{"formula": "antipolar o-HfO₂ (Pbca) doped with 12.5 cat.% Al and with F on 6.25% of the anion sites", "case": "0 GPa, Hf₂₈Al₄O₆₀F₄ quasirandom supercell, single configuration", "xc": "PBEsol", "remark": "not checked against measurements", "shortest axis of the pseudocubic unit cell [Å]": 4.983, "second-longest pseudocubic lattice parameter [Å]": 5.021, "pseudocubic long-axis length [Å]": 5.206}
{"formula": "monoclinic P21/c Hf₀.₅Zr₀.₅O₂ with 3.12% Si substitution on the cation sublattice and 3.12% uncompensated vacancies on the O sublattice", "case": "0 GPa, Zr₁₆Hf₁₅SiO₆₂ quasirandom supercell, single configuration", "xc": "HSE06", "remark": "not checked against measurements", "shortest axis of the pseudocubic unit cell [Å]": 5.147, "second-longest pseudocubic lattice parameter [Å]": 5.175, "pseudocubic long-axis length [Å]": 5.311}
{"formula": "HfO₂ with the monoclinic P21/c structure, Gd acceptors on 6.25% of the cation sublattice, O-site vacancies (1.56%) providing charge compensation", "case": "0% biaxial strain relative to the polar phase's (111) plane, lowest-energy orientation for this phase, one Hf₃₀Gd₂O₆₃ SQS cell", "xc": "LDA", "remark": "not checked against measurements; the monoclinic phase is strongly distorted", "shortest axis of the pseudocubic unit cell [Å]": 5.042, "second-longest pseudocubic lattice parameter [Å]": 5.127, "pseudocubic long-axis length [Å]": 5.306}
{"formula": "ZrO₂, tetragonal, S.G. P42/nmc, cation sites 3.12% Gd and 3.12% Ta", "case": "0 GPa, Zr₃₀GdTaO₆₄ quasirandom supercell, single configuration", "xc": "r²SCAN+rVV10", "remark": "not checked against measurements", "shortest axis of the pseudocubic unit cell [Å]": 5.087, "second-longest pseudocubic lattice parameter [Å]": 5.092, "pseudocubic long-axis length [Å]": 5.210}
{"formula": "polar orthorhombic (Pca21) Hf0.5Zr0.5O2 with Sc on 6.25% of the cation sites and compensating vacancies on 1.56% of the O sites", "case": "clamped to the polar phase's (111) plane at 0% biaxial strain, in its own lowest orientation, one quasi-random Hf15Zr15Sc2O63 cell", "xc": "r²SCAN+rVV10", "remark": "not checked against measurements", "shortest axis of the pseudocubic unit cell [Å]": 5.046, "second-longest pseudocubic lattice parameter [Å]": 5.074, "pseudocubic long-axis length [Å]": 5.238}
{"formula": "Ce-doped antipolar orthorhombic Pbca ZrO₂ with 9.38% of the cation sites occupied by Ce", "case": "0 GPa, Zr₂₉Ce₃O₆₄ quasirandom supercell, single configuration", "xc": "LDA", "shortest axis of the pseudocubic unit cell [Å]": 5.031, "second-longest pseudocubic lattice parameter [Å]": 5.074, "pseudocubic long-axis length [Å]": 5.231}
{"formula": "Pca2₁ Hf₀.₅Zr₀.₅O₂ with 6.25% Gd on cation sites, compensated by vacancies on 1.56% of O sites", "case": "0% biaxial strain relative to the polar phase's (111) plane, lowest-energy orientation for this phase, one Hf₁₅Zr₁₅Gd₂O₆₃ SQS cell", "xc": "LDA", "remark": "not checked against measurements", "shortest axis of the pseudocubic unit cell [Å]": 5.018, "second-longest pseudocubic lattice parameter [Å]": 5.052, "pseudocubic long-axis length [Å]": 5.207}
{"formula": "antipolar orthorhombic (Pbca) HfO2 with Al on 12.5% of the cation sites and compensating vacancies on 3.12% of the O sites, with the dopants filling adjacent cation planes in turn, normal to the polar phase's b axis", "case": "unstrained Hf₂₈Al₄O₆₂ supercell", "xc": "PBEsol", "remark": "not checked against measurements", "shortest axis of the pseudocubic unit cell [Å]": 4.940, "second-longest pseudocubic lattice parameter [Å]": 5.015, "pseudocubic long-axis length [Å]": 5.184}
{"formula": "tetragonal P42/nmc HfO₂ co-doped with Ta on 3.12% of cation sites and N on 1.56% of anion sites", "case": "0 GPa, Hf₃₁TaO₆₃N quasirandom supercell, single configuration", "xc": "r²SCAN", "remark": "not checked against measurements; the tetragonal cell is distorted, and is tetragonal only on average", "shortest axis of the pseudocubic unit cell [Å]": 5.063, "second-longest pseudocubic lattice parameter [Å]": 5.092, "pseudocubic long-axis length [Å]": 5.210}
{"formula": "C-doped antipolar orthorhombic Pbca HfO₂ with 3.12% of the cation sites occupied by C", "case": "0 GPa, Hf₃₁CO₆₄ quasirandom supercell, single configuration", "xc": "PBEsol", "remark": "not checked against measurements", "shortest axis of the pseudocubic unit cell [Å]": 5.001, "second-longest pseudocubic lattice parameter [Å]": 5.051, "pseudocubic long-axis length [Å]": 5.216}
{"formula": "tetragonal P42/nmc phase of Hf₀.₅Zr₀.₅O₂ with Gd (3.12% of cation sites) and Ga (3.12% of cation sites), charge-balanced by vacancies on 1.56% of the O sublattice", "case": "0 GPa, Hf₁₅Zr₁₅GdGaO₆₃ quasirandom supercell, single configuration", "xc": "r²SCAN+rVV10", "remark": "not checked against measurements", "shortest axis of the pseudocubic unit cell [Å]": 5.078, "second-longest pseudocubic lattice parameter [Å]": 5.078, "pseudocubic long-axis length [Å]": 5.188}
{"formula": "ZrO₂ with the monoclinic P21/c structure, La acceptors on 6.25% of the cation sublattice, O-site vacancies (1.56%) providing charge compensation", "case": "+3% biaxial strain relative to the polar phase's (111) plane, lowest-energy orientation for this phase, one Zr₃₀La₂O₆₃ SQS cell", "xc": "r²SCAN", "remark": "not checked against measurements", "shortest axis of the pseudocubic unit cell [Å]": 5.054, "second-longest pseudocubic lattice parameter [Å]": 5.219, "pseudocubic long-axis length [Å]": 5.392}
{"formula": "polar orthorhombic (Pca21) HfO2 with Ba on 3.12% of the cation sites and compensating vacancies on 1.56% of the O sites", "case": "clamped to the polar phase's (111) plane at +3% biaxial strain, in its own lowest orientation, one quasi-random Hf31BaO63 cell", "xc": "r²SCAN+rVV10", "remark": "not checked against measurements", "shortest axis of the pseudocubic unit cell [Å]": 5.085, "second-longest pseudocubic lattice parameter [Å]": 5.118, "pseudocubic long-axis length [Å]": 5.328}
{"formula": "antipolar orthorhombic (Pbca) Hf0.5Zr0.5O2 with Al on 9.38% of the cation sites and P on 9.38% of the cation sites", "case": "stress-free, one quasi-random Hf13Zr13Al3P3O64 cell", "xc": "LDA", "remark": "not checked against measurements", "shortest axis of the pseudocubic unit cell [Å]": 4.905, "second-longest pseudocubic lattice parameter [Å]": 5.063, "pseudocubic long-axis length [Å]": 5.147}
{"formula": "tetragonal (P42/nmc) HfO₂:Sr with Sr at a cation-site fraction of 3.12% and compensating V_O at an O-site fraction of 1.56%", "case": "-3% biaxial strain relative to the polar phase's (001) plane, lowest-energy orientation for this phase, one Hf₃₁SrO₆₃ SQS cell", "xc": "LDA", "remark": "not checked against measurements; the tetragonal cell is distorted, and is tetragonal only on average", "shortest axis of the pseudocubic unit cell [Å]": 4.833, "second-longest pseudocubic lattice parameter [Å]": 5.037, "pseudocubic long-axis length [Å]": 5.189}
{"formula": "tetragonal (P42/nmc) ZrO2 with Al on 12.5% of the cation sites, Ge on 6.25% of the cation sites and compensating vacancies on 3.12% of the O sites", "case": "stress-free, one quasi-random Zr26Al4Ge2O62 cell", "xc": "r²SCAN", "remark": "not checked against measurements; the tetragonal cell is distorted, and is tetragonal only on average", "shortest axis of the pseudocubic unit cell [Å]": 5.048, "second-longest pseudocubic lattice parameter [Å]": 5.053, "pseudocubic long-axis length [Å]": 5.201}
{"formula": "ZrO₂ with the monoclinic P21/c structure, Lu acceptors on 6.25% of the cation sublattice, O-site vacancies (1.56%) providing charge compensation", "case": "+2% biaxial strain relative to the polar phase's (111) plane, lowest-energy orientation for this phase, one Zr₃₀Lu₂O₆₃ SQS cell", "xc": "r²SCAN", "remark": "not checked against measurements", "shortest axis of the pseudocubic unit cell [Å]": 5.003, "second-longest pseudocubic lattice parameter [Å]": 5.165, "pseudocubic long-axis length [Å]": 5.355}
{"formula": "tetragonal (P42/nmc) HfO2 with Ni on 6.25% of the cation sites and compensating vacancies on 3.12% of the O sites", "case": "stress-free, one quasi-random Hf30Ni2O62 cell", "xc": "r²SCAN", "remark": "not checked against measurements; the tetragonal cell is distorted, and is tetragonal only on average", "shortest axis of the pseudocubic unit cell [Å]": 5.065, "second-longest pseudocubic lattice parameter [Å]": 5.071, "pseudocubic long-axis length [Å]": 5.154}
{"formula": "tetragonal (P42/nmc) ZrO2 with Si on 6.25% of the cation sites and Ce on 6.25% of the cation sites", "case": "stress-free, one quasi-random Zr28Si2Ce2O64 cell", "xc": "LDA", "remark": "not checked against measurements", "shortest axis of the pseudocubic unit cell [Å]": 5.050, "second-longest pseudocubic lattice parameter [Å]": 5.074, "pseudocubic long-axis length [Å]": 5.075}
{"formula": "Ti-doped antipolar orthorhombic Pbca Hf₀.₅Zr₀.₅O₂ with 6.25% of the cation sites occupied by Ti", "case": "-2% biaxial strain relative to the polar phase's (001) plane, lowest-energy orientation for this phase, one Hf₁₅Zr₁₅Ti₂O₆₄ SQS cell", "xc": "LDA", "remark": "not checked against measurements", "shortest axis of the pseudocubic unit cell [Å]": 4.876, "second-longest pseudocubic lattice parameter [Å]": 5.082, "pseudocubic long-axis length [Å]": 5.180}
{"formula": "o-HfO₂ (Pbcn)", "case": "pinned to the (001) surface mesh of the polar phase at 0% biaxial strain, own lowest-energy film orientation", "xc": "LDA", "remark": "not checked against measurements", "shortest axis of the pseudocubic unit cell [Å]": 4.977, "second-longest pseudocubic lattice parameter [Å]": 5.182, "pseudocubic long-axis length [Å]": 5.562}
{"formula": "tetragonal (P42/nmc) Hf0.5Zr0.5O2 with La on 6.25% of the cation sites, compensating vacancies on 1.56% of the O sites and uncompensated vacancies on 3.12% of the O sites", "case": "stress-free, one quasi-random Hf15Zr15La2O61 cell", "xc": "r²SCAN", "remark": "not checked against measurements; the tetragonal cell is distorted, and is tetragonal only on average", "shortest axis of the pseudocubic unit cell [Å]": 5.117, "second-longest pseudocubic lattice parameter [Å]": 5.124, "pseudocubic long-axis length [Å]": 5.214}
{"formula": "tetragonal (P42/nmc) ZrO2 with Ga on 12.5% of the cation sites and compensating vacancies on 3.12% of the O sites", "case": "stress-free, one quasi-random Zr28Ga4O62 cell", "xc": "r²SCAN", "remark": "not checked against measurements; the tetragonal cell is distorted, and is tetragonal only on average", "shortest axis of the pseudocubic unit cell [Å]": 5.072, "second-longest pseudocubic lattice parameter [Å]": 5.117, "pseudocubic long-axis length [Å]": 5.167}
{"formula": "tetragonal (P42/nmc) ZrO2 with Sc on 9.38% of the cation sites and V on 9.38% of the cation sites", "case": "stress-free, one quasi-random Zr26Sc3V3O64 cell", "xc": "r²SCAN", "remark": "not checked against measurements", "shortest axis of the pseudocubic unit cell [Å]": 5.059, "second-longest pseudocubic lattice parameter [Å]": 5.104, "pseudocubic long-axis length [Å]": 5.230}
{"formula": "tetragonal (P42/nmc) HfO₂ doped with Si on 3.12% of the cation sites, plus uncompensated vacancies on 1.56% of the O sites", "case": "0 GPa, Hf₃₁SiO₆₃ quasirandom supercell, single configuration", "xc": "r²SCAN+rVV10", "remark": "not checked against measurements", "shortest axis of the pseudocubic unit cell [Å]": 5.039, "second-longest pseudocubic lattice parameter [Å]": 5.040, "pseudocubic long-axis length [Å]": 5.169}
{"formula": "Hf₀.₅Zr₀.₅O₂ in the monoclinic P21/c phase", "case": "-1% biaxial strain relative to the polar phase's (001) plane, lowest-energy orientation for this phase, one Hf₁₆Zr₁₆O₆₄ SQS cell", "xc": "r²SCAN+rVV10", "remark": "not checked against measurements", "shortest axis of the pseudocubic unit cell [Å]": 4.989, "second-longest pseudocubic lattice parameter [Å]": 5.198, "pseudocubic long-axis length [Å]": 5.301}
{"formula": "monoclinic (P21/c) HfO2 with N on 9.38% of the anion sites and compensating vacancies on 4.69% of the O sites", "case": "stress-free, Hf32O55N6 cell", "xc": "HSE06", "remark": "not checked against measurements", "shortest axis of the pseudocubic unit cell [Å]": 5.132, "second-longest pseudocubic lattice parameter [Å]": 5.160, "pseudocubic long-axis length [Å]": 5.286}
{"formula": "tetragonal (P42/nmc) ZrO₂:Co with Co at a cation-site fraction of 3.12% and compensating V_O at an O-site fraction of 1.56%", "case": "0 GPa, Zr₃₁CoO₆₃ quasirandom supercell, single configuration", "xc": "LDA", "remark": "not checked against measurements", "shortest axis of the pseudocubic unit cell [Å]": 5.030, "second-longest pseudocubic lattice parameter [Å]": 5.030, "pseudocubic long-axis length [Å]": 5.098}
{"formula": "ZrO₂ with the monoclinic P21/c structure, Ba acceptors on 6.25% of the cation sublattice, O-site vacancies (3.12%) providing charge compensation", "case": "-2% biaxial strain relative to the polar phase's (111) plane, lowest-energy orientation for this phase, one Zr₃₀Ba₂O₆₂ SQS cell", "xc": "r²SCAN", "remark": "not checked against measurements", "shortest axis of the pseudocubic unit cell [Å]": 5.162, "second-longest pseudocubic lattice parameter [Å]": 5.166, "pseudocubic long-axis length [Å]": 5.400}
{"formula": "tetragonal (P42/nmc) ZrO₂:Ni with Ni at a cation-site fraction of 9.38% and compensating V_O at an O-site fraction of 4.69%", "case": "0 GPa, Zr₂₉Ni₃O₆₁ quasirandom supercell, single configuration", "xc": "PBEsol", "remark": "not checked against measurements", "shortest axis of the pseudocubic unit cell [Å]": 5.053, "second-longest pseudocubic lattice parameter [Å]": 5.094, "pseudocubic long-axis length [Å]": 5.095}
{"formula": "ZrO₂ in the monoclinic P21/c phase", "case": "pinned to the (011) surface mesh of the polar phase at +1% biaxial strain, own lowest-energy film orientation", "xc": "PBEsol", "remark": "not checked against measurements", "shortest axis of the pseudocubic unit cell [Å]": 5.001, "second-longest pseudocubic lattice parameter [Å]": 5.252, "pseudocubic long-axis length [Å]": 5.309}
{"formula": "ZrO₂ with the monoclinic P21/c structure, Gd acceptors on 6.25% of the cation sublattice, O-site vacancies (1.56%) providing charge compensation", "case": "+2% biaxial strain relative to the polar phase's (111) plane, lowest-energy orientation for this phase, one Zr₃₀Gd₂O₆₃ SQS cell", "xc": "r²SCAN", "remark": "not checked against measurements", "shortest axis of the pseudocubic unit cell [Å]": 5.028, "second-longest pseudocubic lattice parameter [Å]": 5.176, "pseudocubic long-axis length [Å]": 5.361}